{"formula": "bare Rh(111) slab", "case": "surface Rh atom (bonded to 9 Rh, and to Ti of the adsorbate; 0.1 Å above the adsorbate-free surface's top heavy atom) beside reacted TiI4 (split into I3Ti (on Rh) and I (on Rh)), coverage 1.01 per nm²", "xc": "PBEsol ΔSCF on r2SCAN+rVV10 geometries", "remark": "its lab check passed, but had no case like this; other products may be lower", "BE(Rh 3d5/2) relative to the Fermi edge with single-line experimental calibration [eV]": 307.07, "Rh 3d5/2 binding energy shift relative to the substrate peak [eV]": -0.14}